Simulation summary

We ran PET-OMAD-S (machine-learned potential) on AgAl<sub>9</sub>NbW (space group Fmm2) and found that its E<sub>f</sub> is -0.15 eV per atom.
When GaAl3N2P2 (space group Pm) (+1.5% uniaxial strain along [001]) is calculated with r2SCAN meta-GGA, the cell length a is 5.652 Å, the length of lattice vector b is 3.452 Å, the c lattice constant is 6.147 Å, the crystallographic density D<sub>x</sub> is 3.332 g/cm^3, the mean nearest-neighbour distance is 2.036 Å and the minimum first-shell distance around P is 2.285 Å.
When Al<sub>4</sub>P<sub>3</sub>Sb (space group Amm2) is calculated with GFN1-xTB (tight binding) (remark: without LO-TO splitting), the highest phonon wavenumber at q = 0 (without LO–TO splitting) is 416 cm-1.
We ran r2SCAN meta-GGA on D022 Pd<sub>3</sub>V (+2% (001) biaxial strain) and found that its cell length a is 3.933 Å, its c lattice constant is 7.621 Å, its crystallographic density D<sub>x</sub> is 10.43 g/cm^3, its mean nearest-neighbour distance is 2.738 Å, its minimum first-shell distance around V is 2.738 Å and its maximum distance from V to its first-shell neighbors is 2.781 Å. As measured, unstrained Pd3V (D022, I4/mmm) has a = 3.847, c = 7.753 Å.
When B<sub>2</sub>Co<sub>2</sub>Ta (space group I4/mmm) is calculated with HSE03, the calculated electronic band gap is 0.00 eV.
When Al<sub>2</sub>Be<sub>2</sub>NP<sub>5</sub>Si<sub>2</sub> (space group P1) (uniaxial strain ∥ [100]: -2.4%) is calculated with HSE06 hybrid DFT, the calculated E<sub>g</sub>^dir is 1.638 eV.
When AuCNb<sub>2</sub> (space group R-3m) is calculated with MACE-MPA-0 (machine-learned potential), the average volume per atom is 15.2 Å³/atom.
We ran r²SCAN+D4 on MgSSe<sub>5</sub>Zn<sub>5</sub> (space group Pm) and found that its directionally averaged hole effective mass (harmonic mean) is 0.341 m₀.